First-principles data

1. Sc2O3 (Pbcn): SevenNet-0 (machine-learned potential) energy relative to the Pbca structure 15.14 meV/atom
2. LaTaO₄ (No. 36): HSE06 (remark: doubtful: it includes the strain energy of another functional's geometry) energy relative to the Pbca structure -11.03 meV/atom
3. AuSi₂ (No. 139): TM (remark: doubtful: it includes the strain energy of another functional's geometry) energy relative to the Pbca structure 328.5 meV/atom